Calculations on orthorhombic SnAlLiS4 in Imma with rev-vdW-DF2 yield a net magnetization of 0.00 Bohr magnetons per atom. With r²SCAN+rVV10, we obtain for triclinic SnRbTe3 in P-1 a net magnetization of 0.00 Bohr magnetons per atom.